Calculated properties

| Compound | Symmetry | System | Functional | Remark | Result |
|---|---|---|---|---|---|
| a-InZnO (In:Zn = 1:3) | - | O atom (bonded to 4 Zn; 3.44 Å from the defect) at an O vacancy (charge +2; the missing O was bonded to 1 In and 3 Zn; nearest metals Zn at 2.1 Å, Zn at 2.1 Å, In at 2.5 Å, Zn at 2.8 Å and In at 3.3 Å) | r2SCAN | not checked against measurements; a learned potential made the glass; without the cell's charged background, about 0.2 eV higher per unit of positive charge; with the core hole its sign may differ | initial-state O 1s binding-energy shift (relative to its element's mean in the defect-free film) 0.23 eV; initial-state O 1s binding-energy shift (relative to the same atom without the defect) 0.12 eV |
| VC | Fm-3m | cleavage on the (100) plane, cut between atomic planes 2.07 Å apart, with V and C outermost on both sides | PBEsol on rescaled r2SCAN geometries | not checked against measurements | relaxed work of separation (both faces together, in the 1×1 cell) 3.03 J/m²; rigid work of separation (both faces together, unrelaxed) 3.85 J/m²; peak traction (in rigid separation, estimated at r2SCAN's peak opening) 35.6 GPa |
| α-Al2O3 | - | mercury on the aluminum site (Hg_{Al}), spin-polarized, total moment 1 μB at charge state -2 and 0 μB at charge state -3 | HISS | - | mass-weighted displacement ΔQ between the charge states (-2/-3) 2.33 amu^½ Å; largest displacement of an atom between the charge states (-2/-3) 0.15 Å |
| CdTe | - | titanium on the cadmium site (Ti_{Cd}), spin-polarized, total moment 1 μB at charge state +1 and 2 μB at charge state 0 | HSE06 | such energies were too low in their lab check | vertical emission energy if radiative (electron capture at charge +1) 0.53 eV; vertical photoionization energy (electron release from charge 0) 1.05 eV; vertical emission energy if radiative (hole capture at charge 0) 0.47 eV; vertical photoionization energy (hole release from charge +1) 0.98 eV |
| a free-standing (001) film of 6 cation layers cut from monoclinic (P21/c) HfO2 | - | 2×1 cell, bare, doped with 1 Nb for Hf and 1 N for O per 53 Å² cell, dopants in the second cation layer | r2SCAN+rVV10 | not checked against measurements | solution energy (taking up monoclinic NbON and giving off monoclinic HfO2) 0.467 eV per Nb; change on doping in the vacuum-level step (face near the dopants minus far face) -0.15 eV |
| zinc-blende GaAs | F-43m | interstitial Zn, in the lowest form on its migration path | HSE06 | a rival form or path lies close; the same calculation in r2SCAN missed its lab check | lowest principal value of the elastic dipole (positive if it expands the crystal) (charge 0) 7.9 eV; middle principal value of the elastic dipole (positive if it expands the crystal) (charge 0) 7.9 eV; highest principal value of the elastic dipole (positive if it expands the crystal) (charge 0) 9.1 eV |
| a Ge vacancy near the interface of GeO2 on Ge(001) | - | 7.9 Å into the Ge from interface 1, at a site bonded to 4 Ge | HSE06 | one site in one model; this method missed its lab check | isotropic Ge-73 hyperfine coupling of the atom with the most spin (charge state +1) -143.6 MHz |
| monolayer of MoS2, then modified (S replaced by 2 O: 11.5 per nm²) | - | recoil ejection of MoO4 from the surface, kick along the outward normal to the group MoO4 as a whole with ligands that it shared with its neighbours, which has 2 Mo-O and 3 O-Mo bonds to the surface and whose Mo lies 1.85 Å below the highest atom, 1.40 nm² cell at 0 K | r2SCAN | on a coarse k-mesh that may miss the band edges | computed band gap of the slab (before the kick) 0.98 eV |
| layered hexagonal (held flat) AlN with Ca on 16.7% of the cation sites and Si on 16.7% of the cation sites | - | clamped to the wurtzite phase's (0001) plane at +3% biaxial strain, one quasi-random Al32Ca8Si8N48 cell | r2SCAN+rVV10 | not checked against measurements | lattice constant a 3.276 Å; lattice constant c 4.438 Å |
| CH3CH2O adsorbed on the Rh(111) surface with 1.9 preadsorbed EtCp ligands per nm² | - | slab area 1.57 × 10⁻¹⁴ cm² per cell | RPBE//rev-vdW-DF2 | the same calculation in rev-vdW-DF2 missed its lab check on clean surfaces; the clean surface's cell may differ in width | change in adsorption energy from the clean surface (positive if weaker) -0.06 eV |
| cluster of 3 Sb atoms on Mo(110) precovered with 0.5 ML of O at threefold sites in a (2×1) pattern | - | putative ground state, reactive adsorption included | r2SCAN+rVV10 | it reacts with the surface, and a lower structure may well be missing | shortest Sb-Sb distance within the cluster 3.00 Å; shortest distance to a surface Mo atom 2.76 Å; net Bader charge on the cluster -0.46 e; net Hirshfeld spin moment on the cluster 0.0 μB; adhesion energy against the free cluster frozen in this shape (positive if bound) 7.91 eV |
| a-InGaZnO (In:Ga:Zn = 1:4:1) | - | Ga atom (bonded to 4 O; 2.47 Å from the defect) at an O vacancy (charge +2; the missing O was bonded to 1 In and 2 Ga; nearest metals In at 1.8 Å, Ga at 2.2 Å, Ga at 2.5 Å, In at 3.2 Å and Ga at 3.5 Å) | r2SCAN | such values missed their lab check; a learned potential made the glass; includes a lasting rearrangement of the glass | quadrupole coupling C_Q of ⁷¹Ga -14.7 MHz; field-gradient asymmetry η 0.86 |